RPBE on r2SCAN+rVV10 geometries gives single Ni atom on free-standing monolayer 1H-WSe2 with one Se of the top layer substituted by O (remark: the same calculation in r2SCAN+rVV10 missed its lab check; a site away from the opening is lower) an E_sheet + E_free atom − E_sheet+atom at the most stable site of 2.02 eV and an energy at the most stable site relative to an adatom on the pristine sheet of -0.01 eV. HSE06+rVV10 on r2SCAN+rVV10 geometries gives one Hf atom on free-standing monolayer 1T-PtS2 with two S vacancies, one in each face and as close as they can be (remark: the same calculation in r2SCAN+rVV10 missed its lab check; the empty opening is metastable; a lower state that displaces an atom of the sheet isn't counted; a site away from the opening is lower) an E_sheet + E_free atom − E_sheet+atom at the most stable site of 8.64 eV and an energy at the most stable site relative to an adatom on the pristine sheet of -2.73 eV.